Calculated properties

Compound  System  Functional  Remark  Result
amorphous InGaZnO₄  In atom (bonded to 4 O; to 5 O without the defect; 2.33 Å from the defect) at an O vacancy (charge +2; the missing O was bonded to 2 In and 1 Ga; nearest metals In at 2.3 Å, In at 2.5 Å, Ga at 3.0 Å, In at 3.2 Å and Ga at 3.4 Å)  r2SCAN meta-GGA  such values missed their lab check, which had only other elements; a learned potential made the glass  nuclear quadrupole interaction constant C_Q(¹¹⁵In) 140 MHz; ηQ 0.48
In-Ga-Zn oxide (amorphous, 10:1:1 metal atomic ratio)  In atom (bonded to 6 O at 2.11 to 2.28 Å), pristine, quenched model 3  HSE06 on r2SCAN geometries  such values missed their lab check, which had only other elements; a learned potential made the glass  nuclear quadrupole interaction constant C_Q(¹¹⁵In) 72 MHz